First-principles data

With r2SCAN + T-matrix and Boltzmann transport, we obtain for Au replacing In in ZnInGaO4 (R3m) (ordered model, neutral, averaged over directions) (remark: this method missed its lab check; the real, disordered material conducts heat much less well) a 300 K lattice thermal conductivity at a defect density of 1E17 cm-3 of 24.0 W/m-K, a phonon heat conductivity for 1 × 10¹⁸ defects per cubic centimetre at 300 K of 23.9 W/m-K, a lattice thermal conductivity at 300 K for a defect concentration of 1 × 10¹⁹ cm⁻³ of 23.5 W/m-K, a κ_latt(300 K) at a defect concentration of 1×10²⁰ cm⁻³ of 20.4 W/m-K and a phonon heat conductivity for 1 × 10²¹ defects per cubic centimeter at 300 K of 12.1 W/m-K.
Calculations on Cr replacing C in zinc-blende SiC (charge +2, 2 unpaired electrons, Cr relaxed off the site, like an interstitial beside a vacancy, no free-carrier scattering, 1e20 defects/cm³) with PBEsol (partly with r2SCAN force constants) + T-matrix and Boltzmann transport (remark: the same calculation in r2SCAN missed its lab check on dopants that give free carriers; the defect's scattering is probably a little low; leaves out scattering by the defect's spin or reorientation; may not be converged in the phonon mesh; from a small supercell, whose images affect the defect strongly; the force constants are rough; sensitive to a small gap between the defect's levels) yield a phonon thermal conductivity at 300 K with mean free paths limited to 20 nm by boundary scattering of 23.2 W/m-K, a phonon thermal conductivity at 300 K with mean free paths limited to 100 nm by boundary scattering of 40.5 W/m-K and a phonon thermal conductivity at 300 K with mean free paths limited to 1000 nm by boundary scattering of 56.9 W/m-K.
With HSE06 (partly with r2SCAN force constants) + T-matrix and Boltzmann transport, we obtain for the Mn interstitial in alpha-Al2O3 (charge +3, 2 unpaired electrons, no free-carrier scattering, 1e20 defects/cm³) (remark: the same calculation in r2SCAN missed its lab check on dopants that give free carriers; the defect's scattering is probably a little low; leaves out scattering by the defect's spin or reorientation) a lattice thermal conductivity perpendicular to the c axis at 300 K of 26.8 W/m-K and a phonon thermal conductivity parallel to the c-axis at T = 300 K of 28.0 W/m-K.
Calculations on Ag on Zn's site in wurtzite ZnO (P63mc) (charge -1, no free-carrier scattering, 1e20 defects/cm³, averaged over directions) with PBEsol (partly with r2SCAN force constants) + T-matrix and Boltzmann transport (remark: the same calculation in r2SCAN missed its lab check on dopants that give free carriers; rough, as an atom is too loosely held to be harmonic) yield a lattice thermal conductivity at 300 K with defect scattering from the mass difference only of 41.1 W/m-K.
With PBEsol (partly with r2SCAN force constants) + T-matrix and Boltzmann transport, we obtain for Er replacing In in bixbyite In2O3 (Ia-3) (C2-symmetric In site, charge +2, no free-carrier scattering, 1e20 defects/cm³) (remark: the same calculation in r2SCAN missed its lab check on dopants that give free carriers; the defect's scattering is probably a little low) a LTC at 300 K with the defect modelled solely by changes in interatomic force constants of 10.8 W/m-K.
With r2SCAN + T-matrix and Boltzmann transport, we obtain for the Zn interstitial in zinc-blende GaAs (charge +1, 1 unpaired electron, no free-carrier scattering, 1e20 defects/cm³) (remark: this method missed its lab check on dopants that give free carriers; the defect's scattering is probably a little low; leaves out scattering by the defect's spin or reorientation) a lattice thermal conductivity at 300 K with defect scattering from force-constant changes only (defect mass neglected) of 30.3 W/m-K.
With HSE06 (partly with r2SCAN force constants) + T-matrix and Boltzmann transport, we obtain for Hf replacing Si in beta-Si3N4 (charge -2, no free-carrier scattering, averaged over directions) (remark: the same calculation in r2SCAN missed its lab check on dopants that give free carriers; the defect's scattering is probably a little low; this method makes the pure crystal's conductivity far too high) a 300 K lattice thermal conductivity at a defect density of 1E17 cm-3 of 202 W/m-K, a phonon heat conductivity for 1 × 10¹⁸ defects per cubic centimetre at 300 K of 187 W/m-K, a lattice thermal conductivity at 300 K for a defect concentration of 1 × 10¹⁹ cm⁻³ of 126 W/m-K and a κ_latt(300 K) at a defect concentration of 1×10²⁰ cm⁻³ of 47.9 W/m-K.
With r2SCAN + T-matrix and Boltzmann transport, we obtain for Sb replacing Be in wurtzite BeO (charge +3, no free-carrier scattering, 1e20 defects/cm³) (remark: this method missed its lab check on dopants that give free carriers; the defect's scattering is probably a little low; its structure depends on the supercell's size) a lattice thermal conductivity perpendicular to the c axis at 300 K of 105 W/m-K and a phonon thermal conductivity parallel to the c-axis at T = 300 K of 105 W/m-K.
Calculations on a substitutional Mo dopant in cubic diamond (C) (charge +2, Mo relaxed off the site, no free-carrier scattering) with PBEsol (partly with r2SCAN force constants) + T-matrix and Boltzmann transport (remark: the same calculation in r2SCAN missed its lab check on dopants that give free carriers; from a small supercell, whose images affect the defect strongly) yield a 300 K lattice thermal conductivity at a defect density of 1E17 cm-3 of 2280 W/m-K, a phonon heat conductivity for 1 × 10¹⁸ defects per cubic centimetre at 300 K of 2060 W/m-K, a lattice thermal conductivity at 300 K for a defect concentration of 1 × 10¹⁹ cm⁻³ of 1270 W/m-K and a κ_latt(300 K) at a defect concentration of 1×10²⁰ cm⁻³ of 400 W/m-K.
Calculations on Ni on Al's site in wurtzite AlN (P63mc) (charge -1, 2 unpaired electrons, no free-carrier scattering, averaged over directions) with HSE06 (partly with r2SCAN force constants) + T-matrix and Boltzmann transport (remark: the same calculation in r2SCAN missed its lab check on dopants that give free carriers; the defect's scattering is probably a little low; leaves out scattering by the defect's spin or reorientation; from a small supercell, whose images affect the defect strongly; the force constants are rough) yield a 300 K lattice thermal conductivity at a defect density of 1E17 cm-3 of 338 W/m-K, a phonon heat conductivity for 1 × 10¹⁸ defects per cubic centimetre at 300 K of 322 W/m-K, a lattice thermal conductivity at 300 K for a defect concentration of 1 × 10¹⁹ cm⁻³ of 252 W/m-K, a κ_latt(300 K) at a defect concentration of 1×10²⁰ cm⁻³ of 120 W/m-K and a phonon heat conductivity for 1 × 10²¹ defects per cubic centimeter at 300 K of 35.2 W/m-K.
Calculations on As replacing Se in zinc-blende ZnSe (charge -1, no free-carrier scattering) with r2SCAN + T-matrix and Boltzmann transport (remark: this method missed its lab check on dopants that give free carriers; the defect's scattering is probably a little low; the change in the bonds probably reaches beyond the atoms calculated) yield a 300 K lattice thermal conductivity at a defect density of 1E17 cm-3 of 18.2 W/m-K, a phonon heat conductivity for 1 × 10¹⁸ defects per cubic centimetre at 300 K of 18.2 W/m-K, a lattice thermal conductivity at 300 K for a defect concentration of 1 × 10¹⁹ cm⁻³ of 18.1 W/m-K, a κ_latt(300 K) at a defect concentration of 1×10²⁰ cm⁻³ of 17.2 W/m-K and a phonon heat conductivity for 1 × 10²¹ defects per cubic centimeter at 300 K of 13.3 W/m-K.
With HSE06 (partly with r2SCAN force constants) + T-matrix and Boltzmann transport, we obtain for As replacing O in monoclinic HfO2 (P21/c) (threefold O site, charge +5, As relaxed off the site, like an interstitial beside a vacancy, no free-carrier scattering, averaged over directions) (remark: the same calculation in r2SCAN missed its lab check on dopants that give free carriers; the defect's scattering is probably a little low; the host's anharmonic force constants fit less well than usual) a 300 K lattice thermal conductivity at a defect density of 1E17 cm-3 of 13.0 W/m-K, a phonon heat conductivity for 1 × 10¹⁸ defects per cubic centimetre at 300 K of 13.0 W/m-K, a lattice thermal conductivity at 300 K for a defect concentration of 1 × 10¹⁹ cm⁻³ of 12.1 W/m-K, a κ_latt(300 K) at a defect concentration of 1×10²⁰ cm⁻³ of 8.50 W/m-K and a phonon heat conductivity for 1 × 10²¹ defects per cubic centimeter at 300 K of 3.88 W/m-K.
Calculations on Ag replacing Ge in zinc-blende Ge0.5Si0.5 (F-43m) (ordered model, charge -1, no free-carrier scattering) with r2SCAN + T-matrix and Boltzmann transport (remark: this method missed its lab check on dopants that give free carriers; rough, as it's largely extrapolated to long waves; rough, as its electronic state depends on the k-points; the real, disordered material conducts heat much less well; sensitive to a small gap between the defect's levels) yield a phonon heat conductivity for 1 × 10²¹ defects per cubic centimeter at 300 K of 9.54 W/m-K.
Calculations on Ga replacing Zn in cubic ZnTe (charge +1, no free-carrier scattering) with r2SCAN + T-matrix and Boltzmann transport (remark: this method missed its lab check on dopants that give free carriers; the defect's scattering is probably a little low) yield a 300 K lattice thermal conductivity at a defect density of 1E17 cm-3 of 18.1 W/m-K, a phonon heat conductivity for 1 × 10¹⁸ defects per cubic centimetre at 300 K of 18.1 W/m-K, a lattice thermal conductivity at 300 K for a defect concentration of 1 × 10¹⁹ cm⁻³ of 18.0 W/m-K, a κ_latt(300 K) at a defect concentration of 1×10²⁰ cm⁻³ of 17.1 W/m-K and a phonon heat conductivity for 1 × 10²¹ defects per cubic centimeter at 300 K of 12.5 W/m-K.
With r2SCAN + T-matrix and Boltzmann transport, we obtain for Bi replacing Mg in rock-salt MgO (charge +3, no free-carrier scattering, 1e20 defects/cm³) (remark: this method missed its lab check on dopants that give free carriers; the defect's scattering is probably a little low) a LTC at 300 K with the defect modelled solely by changes in interatomic force constants of 43.5 W/m-K.
With HSE06 (partly with r2SCAN force constants) + T-matrix and Boltzmann transport, we obtain for H replacing O in monoclinic ZrO2 (threefold O site, charge -1, no free-carrier scattering, 1e20 defects/cm³, averaged over directions) (remark: the same calculation in r2SCAN missed its lab check on dopants that give free carriers; the defect's scattering is probably a little low; the change in the bonds probably reaches beyond the atoms calculated; the host's anharmonic force constants fit less well than usual) a phonon thermal conductivity at 300 K with mean free paths limited to 20 nm by boundary scattering of 4.58 W/m-K, a phonon thermal conductivity at 300 K with mean free paths limited to 100 nm by boundary scattering of 6.48 W/m-K and a phonon thermal conductivity at 300 K with mean free paths limited to 1000 nm by boundary scattering of 8.40 W/m-K.
With HSE06 (partly with r2SCAN force constants) + T-matrix and Boltzmann transport, we obtain for Na replacing Ga in hexagonal GaN (charge +1, 3 unpaired electrons, no free-carrier scattering, averaged over directions) (remark: the same calculation in r2SCAN missed its lab check on dopants that give free carriers; the defect's scattering is probably a little low; leaves out scattering by the defect's spin or reorientation; the change in the bonds probably reaches beyond the atoms calculated; rough, as it's largely extrapolated to long waves; from a small supercell, whose images affect the defect strongly) a phonon heat conductivity for 1 × 10²¹ defects per cubic centimeter at 300 K of 25.4 W/m-K.
Calculations on La replacing In in wurtzite InN (P63mc) (neutral, 1e20 defects/cm³, averaged over directions) with PBEsol (partly with r2SCAN force constants) + T-matrix and Boltzmann transport (remark: the same calculation in r2SCAN missed its lab check; the host's gap nearly or wholly closes in this functional) yield a lattice thermal conductivity at 300 K with defect scattering from the mass difference only of 103 W/m-K and a LTC at 300 K with the defect modelled solely by changes in interatomic force constants of 69.8 W/m-K.
With r2SCAN + T-matrix and Boltzmann transport, we obtain for the Fe interstitial in diamond-cubic Ge (Fd-3m) (neutral, 2 unpaired electrons, 1e20 defects/cm³) (remark: this method missed its lab check; leaves out scattering by the defect's spin or reorientation; sensitive to a small gap between the defect's levels) a phonon thermal conductivity at 300 K with mean free paths limited to 20 nm by boundary scattering of 7.00 W/m-K, a phonon thermal conductivity at 300 K with mean free paths limited to 100 nm by boundary scattering of 13.7 W/m-K and a phonon thermal conductivity at 300 K with mean free paths limited to 1000 nm by boundary scattering of 23.8 W/m-K.
Calculations on interstitial Fe in BN (F-43m) (charge -1, 1 unpaired electron, no free-carrier scattering, 1e20 defects/cm³) with PBEsol (partly with r2SCAN force constants) + T-matrix and Boltzmann transport (remark: the same calculation in r2SCAN missed its lab check on dopants that give free carriers; the defect's scattering is probably a little low; leaves out scattering by the defect's spin or reorientation; may not be converged in the phonon mesh; from a small supercell, whose images affect the defect strongly; sensitive to a small gap between the defect's levels) yield a lattice thermal conductivity at 300 K with defect scattering from force-constant changes only (defect mass neglected) of 255 W/m-K.
Calculations on Ba replacing Ga in β-Ga2O3 (tetrahedral Ga site, charge -1, no free-carrier scattering, averaged over directions) with r2SCAN + T-matrix and Boltzmann transport (remark: this method missed its lab check on dopants that give free carriers; the defect's scattering is probably a little low) yield a 300 K lattice thermal conductivity at a defect density of 1E17 cm-3 of 18.7 W/m-K, a phonon heat conductivity for 1 × 10¹⁸ defects per cubic centimetre at 300 K of 18.4 W/m-K, a lattice thermal conductivity at 300 K for a defect concentration of 1 × 10¹⁹ cm⁻³ of 16.6 W/m-K, a κ_latt(300 K) at a defect concentration of 1×10²⁰ cm⁻³ of 10.9 W/m-K and a phonon heat conductivity for 1 × 10²¹ defects per cubic centimeter at 300 K of 4.64 W/m-K.
With HSE06 (partly with r2SCAN force constants) + T-matrix and Boltzmann transport, we obtain for Cr on Sn's site in rutile SnO2 (P42/mnm) (neutral, 2 unpaired electrons, 1e20 defects/cm³, averaged over directions) (remark: the same calculation in r2SCAN missed its lab check; leaves out scattering by the defect's spin or reorientation) a phonon thermal conductivity at 300 K with mean free paths limited to 20 nm by boundary scattering of 10.9 W/m-K, a phonon thermal conductivity at 300 K with mean free paths limited to 100 nm by boundary scattering of 20.2 W/m-K and a phonon thermal conductivity at 300 K with mean free paths limited to 1000 nm by boundary scattering of 31.7 W/m-K.
Calculations on Sn replacing As in zinc-blende InAs (F-43m) (charge +1, 2 unpaired electrons, no free-carrier scattering, 1e20 defects/cm³) with r2SCAN + T-matrix and Boltzmann transport (remark: this method missed its lab check on dopants that give free carriers; the defect's scattering is probably a little low; leaves out scattering by the defect's spin or reorientation; rough, as its electronic state depends on the k-points; the host's gap nearly or wholly closes in this functional; sensitive to a small gap between the defect's levels) yield a phonon thermal conductivity at 300 K with mean free paths limited to 20 nm by boundary scattering of 2.41 W/m-K, a phonon thermal conductivity at 300 K with mean free paths limited to 100 nm by boundary scattering of 4.39 W/m-K and a phonon thermal conductivity at 300 K with mean free paths limited to 1000 nm by boundary scattering of 7.71 W/m-K.
Calculations on the Al interstitial in cubic GaP (charge +1, no free-carrier scattering) with r2SCAN + T-matrix and Boltzmann transport (remark: this method missed its lab check on dopants that give free carriers; the defect's scattering is probably a little low; may not be converged in the phonon mesh) yield a 300 K lattice thermal conductivity at a defect density of 1E17 cm-3 of 102 W/m-K, a phonon heat conductivity for 1 × 10¹⁸ defects per cubic centimetre at 300 K of 93.2 W/m-K, a lattice thermal conductivity at 300 K for a defect concentration of 1 × 10¹⁹ cm⁻³ of 64.6 W/m-K, a κ_latt(300 K) at a defect concentration of 1×10²⁰ cm⁻³ of 32.7 W/m-K and a phonon heat conductivity for 1 × 10²¹ defects per cubic centimeter at 300 K of 15.5 W/m-K.